Formula & Space group & System & Functional & Remark & Result \\
\hline
Si(001)-2×1:H (otherwise fully H-covered) at −3.0% in-plane strain & - & reaction Cl* + H* → HCl(g) (recombinative desorption) at the two atoms of one dimer (Si-Cl and Si-H), 2.22 nm² surface cell & r2SCAN+rVV10 & this method missed its lab check on barriers; the saddle may be that of another motion & forward reaction barrier, E$_a$,fwd 2.78 eV; reverse barrier height with respect to the products in their adsorbed state 0.02 eV; maximum uphill energy along the full pathway through desorption, from any state to any later one 3.05 eV \\
InCl$_3$ bound to hydroxylated monoclinic ZrO$_2$($\bar{1}$11), areal density of bridging OH 4.5/nm² & - & not dissociated, surface concentration 0.75E14 cm-2 & r2SCAN+rVV10 & not checked against measurements; counts from the monomer, though the vapour can be largely dimers; a bond of the surface opens & energy of adsorption, negative when adsorption is favorable -3.12 eV \\
first intermediate in the aqueous cleavage of the Si-O bond of SiF2-O in the ring SiF2O(SiH2O) (a cluster model of strained SiO2) by water & - & 3 further explicit waters, in pure water, associative path; at this point: adduct & B3LYP-D4/C-PCM & - & internuclear distance of the scissile Si–O bond to the leaving group 1.795 Å \\
MoF$_3$ adsorbate on the silicon-terminated (112) face of tetragonal-phase MoSi$_2$ & - & - & detailed balance with unit sticking on r2SCAN+rVV10//rev-vdW-DF2 & the same calculation in rev-vdW-DF2 missed its lab check on binding energies & log10 of the desorption rate constant in s⁻¹ at 200 °C -17.8; log10 of the desorption rate constant in s⁻¹ at 300 °C -11.5; log10 of the desorption rate constant in s⁻¹ at 400 °C -7.1 \\
indium zinc oxide (amorphous, 1 In per 2 Zn) & - & O atom (bonded to 1 In and 3 Zn; 2.77 Å from the defect) at an O vacancy holding one H (charge +1; as H on metal; the missing O was bonded to 2 In and 2 Zn; nearest metals Zn at 2.0 Å, Zn at 2.1 Å, In at 2.1 Å, In at 2.4 Å and Zn at 3.4 Å) & HSE06 on r2SCAN geometries & such values missed their lab check; a learned potential made the glass & NQCC C_Q for ¹⁷O -2.18 MHz \\
polar orthorhombic (Pca21) Hf0.5Zr0.5O2 with Sc on 6.25% of the cation sites and compensating vacancies on 1.56% of the O sites & - & (001) film at 0% biaxial strain, one quasi-random Hf15Zr15Sc2O63 cell & r2SCAN+rVV10 & - & mean Bader charge on Sc atoms 2.12 e; mean Bader charge on Hf atoms 2.73 e; mean Bader charge on Zr atoms 2.69 e; mean Bader charge on O atoms -1.36 e \\
α-aluminum oxide & R$\bar{3}$c, No. 167 & hydrogen in an interstitial position (H$_{i}$), net magnetization 1 μB (q = 0), 0 μB (q = -1) & DD-r2SCAN & one charge is never the lowest (negative U) & E(0/-1) - E$_{VBM}$ 6.06 eV; E$_{CBM}$ - E(0/-1) 4.09 eV \\
an adlayer of NO on Si-terminated IrSi(011) (axes b < a < c) & - & 1.57 nm² cell & optB88-vdW//rev-vdW-DF2 & not checked against measurements; lies above a mixture of thinner and denser layers in rev-vdW-DF2 & ΔE$_{ads}$ per adsorbate (mean, 5.1 nm^-2, negative = exothermic) -1.69 eV \\
aqueous [In(C5H7NO4)(H2O)3]⁺ & - & distorted octahedral, singlet, ligand bound by 1 amine N and 2 carboxyl O; ligand, in any protonation state: L-glutamate & ωB97M-V/SMD//B3LYP-D4 with no outer waters & - & intrinsic atomic orbital (IAO) charge of the In atom 1.62 e; intrinsic atomic orbital charge on the L-glutamate ligand -1.18 e; average IAO charge per water ligand 0.19 e; partial charge on the most positive H atom from intrinsic atomic orbital analysis 0.445 e \\
amorphous Ga-Zn oxide (Ga:Zn = 1:1) & - & O atom (bonded to 2 Ga and 1 Zn; 3.28 Å from the defect) at an O vacancy holding one H (charge +1; as H on metal; the missing O was bonded to 2 Ga and 2 Zn; nearest metals Zn at 1.6 Å, Zn at 1.9 Å, Ga at 3.1 Å, Zn at 3.1 Å and Ga at 3.2 Å) & LAK on r2SCAN geometries & such values missed their lab check; a learned potential made the glass; includes a lasting rearrangement of the glass & NQCC C_Q for ¹⁷O 6.24 MHz \\
In$_2$O$_3$ in the amorphous state & - & In atom (bonded to 5 O; 3.20 Å from the defect) at an O vacancy holding one H (charge -1; as H on metal; the missing O was bonded to 3 In; nearest metals In at 2.1 Å, In at 2.4 Å, In at 2.5 Å, In at 3.2 Å and In at 3.6 Å) & r²SCAN & such values missed their lab check, which had only other elements; a learned potential made the glass; it may ionize in a larger cell; metals trap two of the electrons, and in HSE06 such forms are almost never as stable as charge +1; includes a lasting rearrangement of the glass; the sign means little, as η is near 1 & C_Q(¹¹⁵In) 324 MHz; electric-field-gradient (EFG) asymmetry η 0.91 \\
amorphous Si2N2O & - & reaction Si-N + H2O → Si-OH + H-N of one molecule with one Si-N bond, at one 1.88 Å bond picked for a low transition state, with the attacked Si bonded to 4 N, and the leaving N to 3 Si at angles of 89° and 156° to the bond & transition-state theory on r2SCAN+rVV10 & not checked against measurements; a learned potential made the glass; other bonds change too; may be several orders of magnitude too high; rough, as the saddle's unstable mode wasn't resolved; no tunnelling or back reaction & log10 of the rate constant in s⁻¹ from the pre-reaction complex at 25 °C 10.6; log10 of the reaction rate per bond in s⁻¹ at 25 °C, in equilibrium with the gas at 1 bar 3.0 \\